compound  symmetry  system  functional  result
3R-MoS₂  -  [11̄00], [0001] shear strain component = +1.5%  r2SCAN+rVV10  theoretical lowest direct bandgap 1.920 eV
CrTi₂  I4/mmm  -  LDA  heat of formation 0.0 eV/atom
CrRh4CuAl2  P4/mmm  -  SevenNet-l3i5 (machine-learned potential)  C44 105.2 GPa; isotropic Poisson ratio (VRH) 0.357; polycrystalline longitudinal elastic wave velocity vl 5.817 km/s; transverse elastic wave velocity in the polycrystal 2.745 km/s; Debye temperature derived from elastic moduli 387.2 K
Ge₂ZrF₈  C2/m  +1% uniaxial strain parallel to [010]  rev-vdW-DF2  direction-averaged hole mass mh (harmonic mean) 1.493 m0; energy relative to the unstrained structure 0.443 meV per atom; σ (uniaxial, tension positive) 1.040 GPa
GaCuMgTe₃  Cm  -  r2SCAN  Debye temperature derived from elastic moduli 216.1 K
VMo₃S₂Se₆  P3m1  lattice parameters set to Hf₃VS₂Se₆ values  r2SCAN+rVV10  magnetic moment per atom 0.1 μ_B/atom
Au2In3Sb2  Fmm2  at 6 GPa  r2SCAN  N(E) within ~0.2 eV of EF 0.395 states/eV per atom
Hg₂SnMg₂S₅  R3m  -  MACE-MPA-0 (machine-learned potential)  heat of formation -0.6 eV/atom